Computed values

Calculations on a carbon–strontium defect pair (C_O–Sr_Hf) in monoclinic hafnia in P2_1/c, monoclinic (ground-state configuration in each charge state) with r2SCAN meta-GGA (remark: the pair may not be bound; its two charges lie on unlike sites or axes; not checked against measurements) yield a charge-state transition level (2-/3-) referenced to the VBM of 3.08 eV, a pressure coefficient of the (-2/-3) transition level relative to the valence band maximum of 31 meV/GPa and a pressure coefficient of the (-2/-3) transition level relative to the conduction band, as depth below the CBM of -26 meV/GPa.
With DD-r2SCAN, we obtain for a phosphorus–carbon defect pair (P_C–C_i) in 4H-silicon carbide (cubic-like C lattice site (k), N↑ − N↓ = 0 at charge +3 and 1 at charge +2 (moments in μB), local-minimum but not lowest-energy structure at charge +3) (remark: it has rearranged away from the named sites; the pair isn't bound at some charges) a charge-state transition level (3+/2+) referenced to the VBM of 0.45 eV and a charge-state transition level (3+/2+) under the CBM of 3.06 eV.
Calculations on a gold–sodium defect pair (Au_Si–Na_i) in silicon (spin magnetic moments of 1 and 0 μB in charge states +1 and 0, respectively) with HISS (remark: the spin is unsure; this method missed its lab check) yield a charge-state transition level (1+/0) referenced to the VBM of 0.41 eV and a charge-state transition level (1+/0) under the CBM of 1.01 eV.
Calculations on a fluorine–manganese defect pair (F_N–Mn_Ga) in gallium(III) nitride (ground-state configuration in each charge state) with r2SCAN meta-GGA (remark: one charge would lose its carrier to a band; not checked against measurements) yield a charge-state transition level (1+/1-) referenced to the VBM of 2.39 eV, a pressure coefficient of the (+1/-1) transition level relative to the valence band maximum of -1 meV/GPa and a pressure coefficient of the (+1/-1) transition level relative to the conduction band, as depth below the CBM of 36 meV/GPa.
With HSE06 hybrid DFT, we obtain for a lithium substitutional on hafnium (Li_Hf) in ordered Hf0.5Zr0.5O2 in P2_1, monoclinic (atomically ordered alloy) (remark: a charge may not be stable; the host's gap may be too narrow) a charge-state transition level (1+/0) referenced to the VBM of 1.04 eV, a charge-state transition level (1+/0) under the CBM of 4.70 eV, a charge-state transition level (0/1-) referenced to the VBM of 1.19 eV and a charge-state transition level (0/1-) under the CBM of 4.55 eV.
With DD-r2SCAN, we obtain for Be on Al's site next to Ti on Al's site in wurtzite AlN in P63mc (in its lowest form at each charge) (remark: its two charges lie on unlike sites or axes; not checked against measurements) a charge-state transition level (1+/0) referenced to the VBM of 0.93 eV, a pressure coefficient of the (+1/0) transition level relative to the valence band maximum of -18 meV/GPa and a pressure coefficient of the (+1/0) transition level relative to the conduction band, as depth below the CBM of 62 meV/GPa.
Calculations on the gold interstitial (Au_i) in cubic boron nitride with HSE06 hybrid DFT (remark: a lower state may be missing; not converged with the cell's size; spin-orbit coupling matters here, and is left out; less sure for a partly filled d or f shell; the host's gap may be too narrow; the guest may have taken a host atom's site; this method missed its lab check) yield a charge-state transition level (2+/1+) referenced to the VBM of 0.85 eV, a charge-state transition level (2+/1+) under the CBM of 4.94 eV, a charge-state transition level (1+/1-) referenced to the VBM of 2.92 eV and a charge-state transition level (1+/1-) under the CBM of 2.87 eV.
Calculations on the platinum interstitial (Pt_i) in ordered Ga0.125Al0.875N in Cm, monoclinic (atomically ordered alloy) with G0W0@r2SCAN + r2SCAN relaxation energies (remark: a lower state may be missing; spin-orbit coupling matters here, and is left out; less sure for a partly filled d or f shell; an unsure finite-size correction; a charge may not be stable; the host's gap may be too narrow; not converged with the cell's size; not checked against measurements) yield a charge-state transition level (3+/2+) referenced to the VBM of 0.87 eV and a charge-state transition level (2+/1+) referenced to the VBM of 1.25 eV.
With HSE06 hybrid DFT, we obtain for a palladium substitutional on aluminum (Pd_Al) in zinc-blende aluminium phosphide in F-43m, cubic (remark: less sure for a partly filled d or f shell; a charge may not be stable) a charge-state transition level (1-/2-) referenced to the VBM of 1.99 eV and a charge-state transition level (1-/2-) under the CBM of 0.30 eV.
Calculations on a platinum substitutional on boron (Pt_B) in c-boron phosphide with DD-RSH-CAM (remark: spin-orbit coupling matters here, and is left out; less sure for a partly filled d or f shell; a charge may not be stable) yield a charge-state transition level (2+/1+) referenced to the VBM of 0.06 eV and a charge-state transition level (2+/1+) under the CBM of 1.89 eV.
With DD-RSH-CAM, we obtain for Si on Zn's site in zinc-blende ZnS in F-43m a charge-state transition level (2+/0) referenced to the VBM of 2.87 eV and a charge-state transition level (2+/0) under the CBM of 1.22 eV.
Calculations on a fluorine–vacancy defect pair (F_O–V_O) in alpha-aluminum oxide in R-3c, rhombohedral (M_tot = 0 μ_B at q = +3, M_tot = 1 μ_B at q = +2, metastable state at q = +3) with HSE06 hybrid DFT (remark: the pair isn't bound at some charges) yield a charge-state transition level (3+/2+) referenced to the VBM of 3.05 eV and a charge-state transition level (3+/2+) under the CBM of 5.07 eV.